Calculated properties

Calculations on a Gd-on-Mo substitution (Gd_Mo) (site 1 of 2) in MoN (molybdenum mononitride) (space group P6₃/mmc, hexagonal) (1 out of 16) with TM yield a density of states within about 0.4 eV of the Fermi energy of 0.390 states/eV per atom, a DOS spin polarization near E_F of -0.38 %, a M_tot per cell of 6.425 μ_B and a largest atomic spin magnetic moment of 6.633 μ_B. Calculations on a Zr-on-Hf substitution (Zr_Hf) (8-fold site) in Ir₃Hf₅ (space group P6₃/mcm, hexagonal) (1 out of 20) with PBEsol yield an energy of substitution of 0.05 eV. Calculations on Cl substituting for B in Ni2B (space group I4/mcm) (1 in 8) with PBEsol+DMFT yield a largest paramagnetic-state d-shell local moment at long times of 0.071 μ_B and a largest equal-time local magnetic moment of any d shell of 1.035 μ_B. Calculations on a neutral Nb-on-Mo antisite (site 2 of 4) in NbMo15 (space group Pm-3m) (32-atom cell) with r2SCAN+D3(BJ)-ATM yield a density of states within about 0.4 eV of the Fermi energy of 0.524 states/eV per atom. With MGGAC, we obtain for the (100) facet of Pb₃S₂Se (space group P2₁/m, monoclinic) (14.6 Å thick film) a calculated energy gap of 1.13 eV. Calculations on an In-on-Al substitution (In_Al) in AlPtU (space group P6̄2m, hexagonal) (1 out of 9) with PBEsol yield a density of states within about 0.4 eV of the Fermi energy of 1.858 states/eV per atom, a DOS spin polarization near E_F of 65.58 %, a M_tot per cell of 17.92 μ_B and a largest atomic spin magnetic moment of 1.787 μ_B. With HSE06, we obtain for a neutral Li interstitial (Liᵢ) in Ti₂HfMgO₇ (space group C2, monoclinic) (33-atom supercell) a calculated largest spacing between adjacent energy levels near the Fermi level of 3.798 eV, a calculated gap between the highest occupied and lowest unoccupied levels of 1.354 eV, a M_tot per cell of 1 μ_B and a largest atomic spin magnetic moment of 0.377 μ_B. With LDA, we obtain for a Cu-on-Zn substitution (Cu_Zn) in ZnHg₂CdS₄ (space group I4̄2m, tetragonal) (1 out of 4) (remark: doubtful: it includes the strain energy of another functional's geometry) an energy of substitution of 1.64 eV.